Computed values

| formula | space group | case | method | remark | formation energy [eV/atom] |
|---|---|---|---|---|---|
| hexagonal TiV2 | P63/mmc, hexagonal | - | SOGGA | doubtful: it includes the strain energy of another functional's geometry | 0.1 |
| tetragonal CaZn3Al | I4mm, tetragonal | - | SOGGA | doubtful: it includes the strain energy of another functional's geometry | -0.2 |
| tetragonal TaNb2Ge2 | P4/mbm, tetragonal | - | MS0 | doubtful: it includes the strain energy of another functional's geometry | -0.5 |
| tetragonal AgCuIn2Te4 | I-42m, tetragonal | - | N12 | - | -0.2 |
| arsenopyrite-type RhP2 | P21/c | - | DFT (LDA) | - | -0.8 |
| monoclinic W5Ag2 | C2/m, monoclinic | - | DFT-r2SCAN | - | 0.4 |
| orthorhombic YLuSc2In2O | Cmcm, orthorhombic | - | SevenNet-0 (machine-learned potential) | - | -1.2 |
| monoclinic W3Mo2S10 | Cm, monoclinic | free-standing 2D crystal, 1 ML | DFT (LDA) | doubtful: it includes the strain energy of another functional's geometry | -1.1 |
| monoclinic Cd3ZnHg2O6 | C2/m, monoclinic | - | DFT-PBEsol | - | -0.8 |
| orthorhombic ZrAsS | Immm, orthorhombic | - | DFT-r2SCAN | - | -1.4 |
| Hf3ZrFe4 | P4/mmm | - | DFT-HSE06 | doubtful: it includes the strain energy of another functional's geometry | 0.1 |
| tetragonal ZrNi2In5 | I4/mmm, tetragonal | - | DFT-r2SCAN | - | -0.2 |
| cubic CdHg3Se4 | P-43m, cubic | - | DFT-r2SCAN | - | -0.4 |
| rhombohedral La4Hf3O12 | R-3, rhombohedral | - | DFT-HSE06 | - | -3.7 |
| PtCu6 | R-3 | - | r²SCAN+rVV10 | doubtful: it includes the strain energy of another functional's geometry | -0.1 |
| monoclinic La6GeTe3S2 | C2/m, monoclinic | - | SevenNet-l3i5 (machine-learned potential) | - | -1.7 |
| rhombohedral SmTlTe2 | R-3m, rhombohedral | - | MACE-MPA-0 (machine-learned potential) | - | -1.1 |
| tetragonal BaMgO2 | P4/nmm, tetragonal | - | DFT-r2SCAN | - | -2.8 |
| triclinic In5SnSbAs2Te | P1, triclinic | - | DFT-r2SCAN | - | -0.3 |
| orthorhombic PbSi4 | Imm2, orthorhombic | - | DFT (LDA) | doubtful: it includes the strain energy of another functional's geometry | 0.2 |
| monoclinic Y2Rh2Zn | C2/c, monoclinic | - | DFT-r2SCAN | - | -0.8 |
| tetragonal LiCuGa2Se4 | I-42m, tetragonal | - | DFT-HSE06 | - | -0.8 |
| Ti6C5 | C2/m | - | PET-OMat-S (machine-learned potential) | - | -0.9 |
| orthorhombic Ni7Li3Cu2 | Pmm2, orthorhombic | - | DFT-r2SCAN | - | 0.0 |